Computed values

Calculations on A15 V3Ge in Pm-3n with r2SCAN+rVV10 yield a G-modulus of 69 GPa and a tensile modulus of 186 GPa. With r2SCAN, we obtain for monoclinic O10U2Y3 in No. 12 a G-modulus of 77 GPa and a tensile modulus of 205 GPa. Calculations on orthorhombic Pt5Si2Sr in No. 71 with r2SCAN yield a G-modulus of 71 GPa and a tensile modulus of 185 GPa. Calculations on orthorhombic Hf2ScSn in No. 63 with r2SCAN yield a G-modulus of 52 GPa and a tensile modulus of 130 GPa.